Computed values

r²SCAN predicts that Fe4CoCu in #156 has a formation energy of 0.0 eV/atom.

r2SCAN+U gives V2Mo2O11 in #2 a formation energy of -2.1 eV/atom.

r2SCAN+rVV10 gives MgSn2Te3 in P-3m1 a formation energy of -0.5 eV/atom.

r²SCAN gives SrLa2O4 in #122 a formation energy of -3.4 eV/atom.

PBE0 gives Al6O3(PO4)4 in #5 a formation energy of -2.8 eV/atom.

r2SCAN+rVV10 gives LiAg3Si2O6 in #29 a formation energy of -1.9 eV/atom.

DFT-LDA predicts that Mo4TcSiB2 in I4/mcm has a formation energy of -0.4 eV/atom.

r2SCAN+U gives Cs3NiO3 in #12 a formation energy of -1.3 eV/atom.

r²SCAN gives Fe3Co9Si3B in #107 a formation energy of -0.3 eV/atom.

r2SCAN+rVV10 gives Cs2PbGe in #5 a formation energy of -0.4 eV/atom.

r²SCAN gives AgIr3O8 in #12 a formation energy of -0.7 eV/atom.

HSE gives Si3F10 in #4 a formation energy of -3.1 eV/atom.